An In atom (bonded to 5 O; 2.63 Å from the defect) at an O vacancy (charge +2; the missing O was bonded to 1 In, 1 Ga and 2 Zn; nearest metals Zn at 1.9 Å, Ga at 2.4 Å, Zn at 2.5 Å, In at 2.6 Å and Ga at 3.4 Å) in InGaZnO4 in the amorphous phase was studied in r²SCAN (remark: not checked against measurements; a learned potential made the glass; includes a lasting rearrangement of the glass; without the cell's charged background, about 0.2 eV higher per unit of positive charge; with the core hole its sign may differ), where its In 1s BE shift (initial state only) vs. mean In BE of the defect-free film equals 0.70 eV and its In 1s binding energy shift without final-state effects, relative to the same atom in the absence of the defect equals 0.35 eV.